Crystal & Space group & Functional & Remark & Magnetic moment per atom [μB/atom] \\
\hline
Ti4TaC4 & I4/m & r²SCAN & - & 0.00 \\
yttrium hafnium nitride (Y$_{3}$Hf$_{2}$N$_{5}$) & P6$_{3}$/mmc & r²SCAN & - & 0.00 \\
Mo$_{2}$S$_{3}$Se & P3m1 & r²SCAN+rVV10 & - & 0.00 \\
Ca3HfP2Se2 & R-3m & r²SCAN+rVV10 & - & 0.00 \\
AcAlO$_{6}$SrTi & F$\bar{4}$3m & r²SCAN & - & 0.00 \\
C$_{8}$NaO$_{6}$Ta$_{3}$Ti$_{9}$ & P31m & r²SCAN & - & 0.00 \\
3R-moly disulfide & R3m & HSE06+D3 & - & 0.00 \\
praseodymium copper tantalum oxide (Pr$_{2}$CuTaO$_{6}$) & P2$_{1}$/c & r²SCAN & 4f moments left out & 0.00 \\
scandium iron germanide (ScFeGe) & P$\bar{6}$2m & r²SCAN & - & 0.00 \\
BaHfZr$_{5}$Pb intermetallic & Cmcm & r²SCAN & - & 0.00 \\
BNb$_{11}$Si$_{11}$Ta & Amm2 & PBEsol & - & 0.00 \\
O$_{5}$SSr$_{6}$ & C2/m & r²SCAN & - & 0.00 \\
gamma-lithium metaborate & - & r²SCAN & - & 0.00 \\
lutetium bismuth oxide (Lu$_{2}$BiO$_{2}$) & I4/mmm & r²SCAN+rVV10 & - & 0.00 \\
Ga$_{2}$La$_{4}$O$_{9}$ cuspidine & - & HSE06 & - & 0.00 \\
manganese scandium chromium oxide (Mn$_{3}$Sc$_{4}$Cr$_{2}$O$_{12}$) & I4$_{1}$/amd & r²SCAN & - & 0.43 \\
GaGe$_{3}$Hf$_{3}$SiTe & I$\bar{4}$m2 & r²SCAN+rVV10 & - & 0.00 \\
Ca2Hf3N5 & R-3m & r²SCAN+rVV10 & - & 0.00 \\
PbSbTeSeI & Pnma & r²SCAN+rVV10 & - & 0.00 \\
tantalum rhenium nitride (TaRe$_{4}$N$_{3}$) & P$\bar{6}$m2 & r²SCAN & - & 0.00 \\
zirconium nitride (Zr$_{2}$N) & I4$_{1}$/amd & r²SCAN & - & 0.00 \\
thallium vanadium fluoride (Tl$_{2}$VF$_{4}$) & I4/mmm & r²SCAN+U & - & 0.00 \\
radium hafnium nitride (Ra$_{5}$Hf$_{12}$N$_{18}$) & P$\bar{3}$1m & r²SCAN & - & 0.00 \\
TcSi15N32 & R-3 & PBE0 & the magnetic order is undecided & 0.06 \\
lithium metavanadate (LiVO$_{3}$) & P2$_{1}$/c & r²SCAN+U & - & 0.00 \\
lithium copper tantalum oxide (LiCu$_{2}$TaO$_{4}$) & C2/c & HSE06 & - & 0.00 \\
MgIn2Te4 & I-4 & r²SCAN+rVV10 & - & 0.00 \\
TmNb3MoS8 & Cmcm & r²SCAN & 4f moments left out & 0.00 \\
β-Y2Si2O7 & C2/m & r²SCAN+rVV10 & - & 0.00 \\
Br$_{12}$Ge$_{3}$Sc$_{2}$ & P$\bar{3}$ & r²SCAN+rVV10 & - & 0.00 \\
rubidium zirconium iodide (Rb$_{3}$Zr$_{2}$I$_{7}$) & P2/m & r²SCAN+rVV10 & - & 0.00 \\
strontium chromium nitride (Sr$_{3}$CrN$_{3}$) & P6$_{3}$/m & r²SCAN & - & 0.00 \\